HSE06 on r2SCAN+rVV10 geometries run on anatase TiO2 with 1 Ti replaced by Ge in a supercell of 8 formula units, P-42m, stress-free (remark: not checked against measurements) finished: theoretical bandgap energy = 3.62 eV
ωB97M-V without VV10//ωB97X-D3(BJ) run on gaseous Rh(acac)(C2H4)2, name: (acetylacetonato)bis(ethylene)rhodium (remark: not checked against measurements) finished: isotropic static electronic polarizability = 23.3 Å^3
DFT-r2SCAN run on CdTe (space group F-43m), [111] tensile deformation with full transverse and shear relaxation finished: transverse strain ε_[1-10] under an applied tensile strain of 1% = -0.3 %, transverse strain ε_[1-10] under an applied tensile strain of 2.5% = -0.7 %, transverse strain ε_[1-10] under an applied tensile strain of 5% = -1.3 %, transverse strain ε_[1-10] under an applied tensile strain of 7.5% = -1.9 %, transverse strain ε_[1-10] under an applied tensile strain of 10% = -2.4 %, transverse strain ε_[1-10] under an applied tensile strain of 12.5% = -2.8 %
ωB97M-V/C-PCM//B3LYP-D4 run on the aqueous cleavage of the Si-N bond of Si(NH2)3-N(SiH3)2 (a cluster model of silicon nitride) by acid hydrolysis with H3O⁺, 3 further explicit waters, etchant at 1 mol/L, associative path (remark: this method missed its lab check) finished: relative Gibbs energy of intermediate 3 (adduct, 25 °C, separated reactants = 0) = -99.4 kJ/mol, ΔG_IM4 relative to the sum of the isolated reactants (adduct, T = 25 °C) = -19.6 kJ/mol, ΔG(TS5) vs. separated reactants (H transfer, 25 °C) = -16.4 kJ/mol, Gibbs free energy of the fifth intermediate (adduct) relative to the separated reactants at 25 °C = -34.5 kJ/mol, ΔG‡ of the Si-N bond-breaking transition state TS6 with respect to the separated reactants at 25 °C = -27.3 kJ/mol, relative free energy of the product complex (PC) at 25 °C, with the sum of the isolated reactants set to zero = -108.0 kJ/mol
r2SCAN with semicore states run on amorphous InZnO_x (In/Zn = 1/3), O atom (bonded to 3 In and 1 Zn at 2.02 to 2.45 Å), defect-free, melt-quenched sample 1 (remark: such values missed their lab check; a learned potential made the glass) finished: ¹⁷O QCC (C_Q) = 4.11 MHz
PBEsol ΔSCF on r2SCAN+rVV10 geometries run on Si(100)-(2×1) with the dangling bond of every dimer atom saturated by one Cl, surface Si atom (bonded to Cl and 2 Si, and to C of the adsorbate; 1.8 Å below the adsorbate-free surface's top heavy atom) beside reacted benzaldehyde (inserted into a surface Si-Si bond), adsorbate coverage of 0.85 per nm² (remark: its lab check passed, but had no case like this; other products may be lower) finished: EB(Si 2p3/2) (adsorbate-free surface E_vac = 0, calibrated to one experimental line) = 105.75 eV, ΔBE(Si 2p3/2) vs. the substrate peak = 0.74 eV
RPA@PBEsol//r2SCAN+rVV10 run on AlN(0001), with NH2 on three in four of the top Al atoms and NH3 on the rest, after replacing 3.0 NH2 per nm² by Br, reaction NH2(surface) + HBr(g) → Br(surface) + NH3(g), 1.00 nm² cell (remark: not checked against measurements; a rebuilt layer, which a real surface needn't reach; the polar slab has an unscreened field) finished: mean differential reaction energy over the range from zero to this coverage = -0.91 eV
r2SCAN+rVV10//rev-vdW-DF2 run on elementary step SiHN(C(CH3)(NCH3))(CH3)* → SiH* + Me-amd* on CoSi(100) with mixed Co/Si termination, Me-amd: N,N'-dimethylacetamidinate (remark: the same calculation in rev-vdW-DF2 missed its lab check; the slab's lower magnetic state isn't used) finished: forward activation barrier from the adsorbed reactant = 0.09 eV